DFT results

Q: What does DFT (r2SCAN) give for CaIn$_2$Pt$_4$Y(11-20) surface in P-6m2 (4.5-Å-thick slab)?
A: The specific surface energy is 1.16 J/m2.

Q: What does hybrid DFT (HSE06) give for Co$_2$Mo$_2$W(110) surface in I4mm (10.9-Å-thick slab) (remark: doubtful: it includes the strain energy of another functional's geometry)?
A: The specific surface energy is 2.80 J/m2.

Q: What does optPBE-vdW give for the (0001) surface of TaSn2 in P6222 (9.8 Å film) (remark: doubtful: it includes the strain energy of another functional's geometry)?
A: The specific surface energy is 1.24 J/m2.

Q: What does hybrid DFT (HSE06) give for the (110) surface of Mn3Fe3Ni4 in P4/mmm (3.5 Å film) (remark: doubtful: it includes the strain energy of another functional's geometry)?
A: The specific surface energy is 1.03 J/m2.

Task: estimate the HSE03 result for AgBiIn(100) surface in Immm (8.3-Å-thick slab) (remark: doubtful: it includes the strain energy of another functional's geometry).
Answer: specific surface energy 0.53 J/m2

Q: What does DFT (r2SCAN) give for AlNO$_2$Zn$_2$(100) surface in Cmc2$_1$ (4.7-Å-thick slab)?
A: The specific surface energy is 1.04 J/m2.

Task: estimate the vdW-DF2 result for the (010) surface of RuBiAs in P21/c (9.7 Å film) (remark: doubtful: it includes the strain energy of another functional's geometry).
Answer: specific surface energy 0.71 J/m2

Q: What does PET-OMat-S+D3(BJ) (machine-learned potential) give for the (100) surface of Mg2Zn3S5 in Imm2 (3.9 Å film)?
A: The specific surface energy is 0.61 J/m2.

Task: estimate the hybrid DFT (HSE06) result for N$_3$Sc$_2$Y(100) surface in P2$_1$/m (11.3-Å-thick slab).
Answer: specific surface energy 3.06 J/m2

Q: What does PET-MAD-S 1.6 (machine-learned potential) give for the (100) surface of LaPdAuSn2 in P4/nmm (9.2 Å film)?
A: The specific surface energy is 0.92 J/m2.

Task: estimate the PET-OMAD-S (machine-learned potential) result for Bi$_2$CaSn$_2$(0001) surface in R-3m (8.9-Å-thick slab).
Answer: specific surface energy 0.32 J/m2

Q: What does DFT (r2SCAN) give for the (001) surface of Ti5NbRu6 in Immm (6.5 Å film)?
A: The specific surface energy is 2.74 J/m2.